DFT results

compound; symmetry; case; method; result
La4PtSeS2; P2/m; neutral La vacancy (next to 1 Pt, 3 S and 2 Se), 32-atom cell; DFT-HSE06; density of electronic states g(E) within roughly 0.4 eV on either side of the Fermi level 0.522 states/eV per atom
Ti4Ru2Ir; P-1; -; DFT-PBEsol; V/N 14.4 Å³/atom
(100)-oriented Ga2Au2Y surface; I4/mmm, tetragonal; 7.9 Å film; DFT-HSE06; density of electronic states g(E) within roughly 0.2 eV on either side of the Fermi level 0.510 states/eV per atom
W3TaS5Se3; Cm, monoclinic; neutral V_S (site 5 of 5), 24-atom cell, from the pure elements; rVV10; energy of formation 3.41 eV
MoTaS3Se; P3m1, trigonal; Sb_Se (next to 3 Ta), 1 in 6; r2SCAN+D3(BJ)-ATM; density of electronic states g(E) within roughly 0.4 eV on either side of the Fermi level 0.346 states/eV per atom
ScAg2Zn; P4mm; -; N12; computed energy gap 0.00 eV
RhY2Mg; P4/mmm, tetragonal; -; DFT-r2SCAN; "a-axis lattice constant 3.503 angstrom; c lattice constant 7.821 angstrom"
(010)-oriented GaCoZr2 surface; P2_1/m, monoclinic; 3.7 Å film; PET-OMat-S (machine-learned potential); surface energy per unit area 1.62 J/m^2